Calculated properties

| compound | space group | functional | result |
|---|---|---|---|
| ScCsTeS | Pnma, no. 62 | r²SCAN | volume 31.6 A^3/atom |
| HP2O2F3 | P-1, no. 2 | r2SCAN+D4 | heat of formation -2.00 eV per atom |